r²SCAN+rVV10 gives tetragonal Hg2SnSe4 (mercury tin selenide) (space group I-4, no. 82) a vibrational free energy F_vib at T = 50 K of 20 meV per atom, a vibrational free energy F_vib at T = 100 K of 12 meV per atom, a vibrational free energy F_vib at T = 200 K of -19 meV per atom, a vibrational free energy F_vib at T = 298 K of -60 meV per atom, a vibrational free energy F_vib at T = 600 K of -232 meV per atom and a vibrational free energy F_vib at T = 1000 K of -519 meV per atom.
r²SCAN+rVV10 predicts that monoclinic Sr2CaSnSe4 (strontium calcium tin selenide) (space group P2/m, no. 10) has a vibrational free energy F_vib at T = 50 K of 21 meV per atom, a vibrational free energy F_vib at T = 100 K of 15 meV per atom, a vibrational free energy F_vib at T = 200 K of -10 meV per atom, a vibrational free energy F_vib at T = 298 K of -47 meV per atom, a vibrational free energy F_vib at T = 600 K of -205 meV per atom and a vibrational free energy F_vib at T = 1000 K of -475 meV per atom.
r2SCAN meta-GGA predicts that orthorhombic Gd2GeO5 (space group Pnma, no. 62) has a vibrational free energy F_vib at T = 50 K of 63 meV per atom, a vibrational free energy F_vib at T = 100 K of 61 meV per atom, a vibrational free energy F_vib at T = 200 K of 51 meV per atom, a vibrational free energy F_vib at T = 298 K of 34 meV per atom, a vibrational free energy F_vib at T = 600 K of -57 meV per atom and a vibrational free energy F_vib at T = 1000 K of -233 meV per atom.
r2SCAN meta-GGA gives GaSbO4 (space group Cmmm) a vibrational free energy F_vib at T = 50 K of 76 meV per atom, a vibrational free energy F_vib at T = 100 K of 75 meV per atom, a vibrational free energy F_vib at T = 200 K of 68 meV per atom, a vibrational free energy F_vib at T = 298 K of 55 meV per atom, a vibrational free energy F_vib at T = 600 K of -20 meV per atom and a vibrational free energy F_vib at T = 1000 K of -174 meV per atom.
r²SCAN+U predicts that trigonal AgMgCrF6 (silver magnesium chromium fluoride) (space group P-31c, no. 163) has a vibrational free energy F_vib at T = 50 K of 54 meV per atom, a vibrational free energy F_vib at T = 100 K of 51 meV per atom, a vibrational free energy F_vib at T = 200 K of 38 meV per atom, a vibrational free energy F_vib at T = 298 K of 17 meV per atom, a vibrational free energy F_vib at T = 600 K of -86 meV per atom and a vibrational free energy F_vib at T = 1000 K of -279 meV per atom.
r²SCAN+U predicts that Na2VOF4 (space group C2/c) has a vibrational free energy F_vib at T = 50 K of 54 meV per atom, a vibrational free energy F_vib at T = 100 K of 52 meV per atom, a vibrational free energy F_vib at T = 200 K of 40 meV per atom, a vibrational free energy F_vib at T = 298 K of 19 meV per atom, a vibrational free energy F_vib at T = 600 K of -84 meV per atom and a vibrational free energy F_vib at T = 1000 K of -276 meV per atom.
r2SCAN meta-GGA gives orthorhombic KAsO3 (space group P212121, no. 19) a vibrational free energy F_vib at T = 50 K of 64 meV per atom, a vibrational free energy F_vib at T = 100 K of 60 meV per atom, a vibrational free energy F_vib at T = 200 K of 45 meV per atom, a vibrational free energy F_vib at T = 298 K of 22 meV per atom, a vibrational free energy F_vib at T = 600 K of -85 meV per atom and a vibrational free energy F_vib at T = 1000 K of -281 meV per atom.
r2SCAN meta-GGA predicts that orthorhombic La3Ni4Ge4 (lanthanum nickel germanide) (space group Immm, no. 71) has a vibrational free energy F_vib at T = 50 K of 25 meV per atom, a vibrational free energy F_vib at T = 100 K of 20 meV per atom, a vibrational free energy F_vib at T = 200 K of -3 meV per atom, a vibrational free energy F_vib at T = 298 K of -37 meV per atom, a vibrational free energy F_vib at T = 600 K of -186 meV per atom and a vibrational free energy F_vib at T = 1000 K of -443 meV per atom.
r2SCAN meta-GGA predicts that hexagonal Gd3FeAlS7 (gadolinium iron aluminum sulfide) (space group P63, no. 173) has a vibrational free energy F_vib at T = 50 K of 37 meV per atom, a vibrational free energy F_vib at T = 100 K of 34 meV per atom, a vibrational free energy F_vib at T = 200 K of 17 meV per atom, a vibrational free energy F_vib at T = 298 K of -11 meV per atom, a vibrational free energy F_vib at T = 600 K of -136 meV per atom and a vibrational free energy F_vib at T = 1000 K of -360 meV per atom.
r2SCAN meta-GGA predicts that tetragonal RhSnSbO6 (space group P42nm, no. 102) has a vibrational free energy F_vib at T = 50 K of 75 meV per atom, a vibrational free energy F_vib at T = 100 K of 74 meV per atom, a vibrational free energy F_vib at T = 200 K of 67 meV per atom, a vibrational free energy F_vib at T = 298 K of 53 meV per atom, a vibrational free energy F_vib at T = 600 K of -23 meV per atom and a vibrational free energy F_vib at T = 1000 K of -178 meV per atom.
r²SCAN+U gives hexagonal MnInO3 (space group P63cm, no. 185) a vibrational free energy F_vib at T = 50 K of 64 meV per atom, a vibrational free energy F_vib at T = 100 K of 63 meV per atom, a vibrational free energy F_vib at T = 200 K of 54 meV per atom, a vibrational free energy F_vib at T = 298 K of 38 meV per atom, a vibrational free energy F_vib at T = 600 K of -48 meV per atom and a vibrational free energy F_vib at T = 1000 K of -217 meV per atom.
r2SCAN meta-GGA gives monoclinic FeRuP4 (iron ruthenium phosphide) (space group P2/m, no. 10) a vibrational free energy F_vib at T = 50 K of 59 meV per atom, a vibrational free energy F_vib at T = 100 K of 59 meV per atom, a vibrational free energy F_vib at T = 200 K of 52 meV per atom, a vibrational free energy F_vib at T = 298 K of 37 meV per atom, a vibrational free energy F_vib at T = 600 K of -46 meV per atom and a vibrational free energy F_vib at T = 1000 K of -213 meV per atom.
r2SCAN meta-GGA gives 9R perovskite BaSiO3 a vibrational free energy F_vib at T = 50 K of 73 meV per atom, a vibrational free energy F_vib at T = 100 K of 72 meV per atom, a vibrational free energy F_vib at T = 200 K of 64 meV per atom, a vibrational free energy F_vib at T = 298 K of 49 meV per atom, a vibrational free energy F_vib at T = 600 K of -31 meV per atom and a vibrational free energy F_vib at T = 1000 K of -191 meV per atom.
r2SCAN meta-GGA predicts that BaSrBi2O6 (space group P21) has a vibrational free energy F_vib at T = 50 K of 44 meV per atom, a vibrational free energy F_vib at T = 100 K of 40 meV per atom, a vibrational free energy F_vib at T = 200 K of 24 meV per atom, a vibrational free energy F_vib at T = 298 K of -1 meV per atom, a vibrational free energy F_vib at T = 600 K of -119 meV per atom and a vibrational free energy F_vib at T = 1000 K of -334 meV per atom.
r2SCAN meta-GGA predicts that hexagonal BaZnSn intermetallic (space group P63/mmc, no. 194) has a vibrational free energy F_vib at T = 50 K of 17 meV per atom, a vibrational free energy F_vib at T = 100 K of 9 meV per atom, a vibrational free energy F_vib at T = 200 K of -21 meV per atom, a vibrational free energy F_vib at T = 298 K of -63 meV per atom, a vibrational free energy F_vib at T = 600 K of -236 meV per atom and a vibrational free energy F_vib at T = 1000 K of -527 meV per atom.
r2SCAN meta-GGA predicts that Fr2TcF6 (space group P-3m1) has a vibrational free energy F_vib at T = 50 K of 40 meV per atom, a vibrational free energy F_vib at T = 100 K of 34 meV per atom, a vibrational free energy F_vib at T = 200 K of 12 meV per atom, a vibrational free energy F_vib at T = 298 K of -19 meV per atom, a vibrational free energy F_vib at T = 600 K of -156 meV per atom and a vibrational free energy F_vib at T = 1000 K of -395 meV per atom.